non-crystalline In–Ga–Zn oxide with [In]:[Ga]:[Zn] = 3:1:1, O atom (bonded to 4 In; 3.76 Å from the defect) at an O vacancy holding one H (charge -1; as H on metal; the missing O was bonded to 3 In; nearest metals In at 1.8 Å, In at 2.0 Å, In at 2.5 Å, Zn at 2.6 Å and In at 3.6 Å); DFT-r2SCAN (remark: not checked against measurements; a learned potential made the glass; metals trap two of the electrons, and in HSE06 such forms are almost never as stable as charge +1; without the cell's charged background, about 0.2 eV higher per unit of positive charge; with the core hole its sign may differ); initial-state contribution to the O 1s binding energy shift from the average over O atoms in the defect-free film 0.30 eV; ΔEB(O 1s, initial state) with respect to the same site in the defect-free cell -0.20 eV